First-principles data

Within AM05, orthorhombic Ba2Sn2S3O3 (space group Fmmm, no. 69) (remark: doubtful: the cell and its end members may not have kept one structure) is found to have a mixing energy relative to BaSnO3 and BaSnS3 in the Pm-3m structure of 145.6 meV atom⁻¹.